Sn2Ba (P-3m1)
functional: r2SCAN with spin-orbit coupling
E_inv (r2SCAN, negative for inverted bands): -1.45 eV

In2SiS4 (I222)
functional: r2SCAN+rVV10
electron DOS mass: 2.31 mₑ
effective electron mass mn* in the direction of lowest mass: 0.56 mₑ
effective electron mass mn* in the direction of largest mass: 1.25 mₑ
vertical energy gap from the conduction band edge to the next band up: 1.31 eV
hole DOS mass: 2.21 mₑ
lowest hole effective mass in any crystal direction: 1.08 mₑ

AcBa2N2Cl (Cm)
functional: r2SCAN+rVV10
static relative permittivity: 72

Zn3SiO5 (P1)
functional: HSE06
net spin moment: 0.0 μB per atom

Al2GaRu2 (I4/mmm)
functional: r2SCAN
formation energy from the elements: -0.6 eV per atom

GaLi3F6 (R3)
functional: PBEsol
static relative permittivity: 8

CeCl2F6 (C2)
functional: r2SCAN+rVV10
formation energy from the elements: -2.3 eV per atom

SnBiTe2 (R-3m)
functional: r2SCAN+rVV10
formation energy from the elements: -0.1 eV per atom

NaTl3Th2Te6 (C2/m)
functional: r2SCAN+rVV10
crystallographic density Dx: 7.16 g/cc
signed distance to the hull of all other phases (positive above): 3 meV/atom
atomization energy per atom: 4.02 eV per atom

Rh2PrSi2 (I4/mmm)
functional: r2SCAN
ρph(300 K) along the most conductive axis: 16.14 μΩ·cm
ratio of the resistivity along the least conductive direction to that along the most conductive: 1.98
electrical resistivity due to phonon scattering at 77 K, calculated with Ziman's formula and the r2SCAN functional: 2.95 μΩ·cm
phonon-limited (1/ρ)(dρ/dT) at T = 300 K from r2SCAN: 0.387 % per K
electron transport lifetime τtr at 300 K (Drude model, r2SCAN): 11.3 fs
unscreened plasma frequency ωp from the r²SCAN functional: 4.24 eV

BeCuF4 (P21/c)
functional: r2SCAN+rVV10
G-modulus: 27 GPa
elastic modulus (E): 67 GPa

Ag2CaSrI6 (R-3)
functional: r2SCAN
net spin moment: 0.0 μB per atom

AlIr2Li (Fm-3m)
functional: r2SCAN
calculated bandgap energy: 0.0 eV

Bi2SrSb (P4/mmm)
functional: PBEsol
mean atomic volume: 30 Å^3/atom

YCsTe2 (R-3m)
functional: r2SCAN+rVV10
formation energy from the elements: -1.7 eV per atom

Heusler InCu2La
functional: r2SCAN+rVV10
crystallographic density Dx: 7.99 g/cc
signed distance to the hull of all other phases (positive above): 63 meV/atom
atomization energy per atom: 4.08 eV per atom
total density of states (TDOS) at EF: 0.35 per eV per atom

YBO2Se (Cmc21)
functional: Boltzmann equation in r2SCAN
r²SCAN-calculated mean κph at 300 K: 3.66 W/m-K

TiScNaO4 (Pnma)
functional: r2SCAN
mean atomic volume: 11 Å^3/atom

ZrHg3Te2Br6 (R-3m)
functional: r2SCAN+rVV10 with independent particles and HSE06's gap, at 589 nm
Δn at 589 nm (for hν < direct Eg): 0.014
n at 589 nm (for ħω < direct Eg): 2.49

MgBa3GeN4 (Pnna)
functional: r2SCAN
formation energy from the elements: -0.8 eV per atom

LiCoF4 (Cmmm)
functional: HSE06
crystallographic density Dx: 3.66 g/cc

Zr5Li2S8 (C2/m)
functional: r2SCAN
crystallographic density Dx: 4.35 g/cc
signed distance to the hull of all other phases (positive above): 36 meV/atom
atomization energy per atom: 5.46 eV per atom
total density of states (TDOS) at EF: 0.41 per eV per atom

Ni5Ta3P4 (Pm)
functional: r2SCAN
√⟨v_F²⟩: 2.18 10⁵ m/s

TaCsB6O12 (R-3c)
functional: r2SCAN+rVV10
formation energy from the elements: -2.7 eV per atom